Calculated properties

ZnIr₃ (Cmmm) / HSE06 / density of electronic states g(E) within roughly 0.2 eV on either side of the Fermi level: 0.620 states/eV per atom / avg. Fermi velocity vF: 5.725 10⁵ m/s / Hill shear modulus: 138.5 GPa / VRH Young's modulus: 361.2 GPa / Poisson's ratio (Hill): 0.304 / polycrystalline longitudinal sound velocity: 5.072 km s⁻¹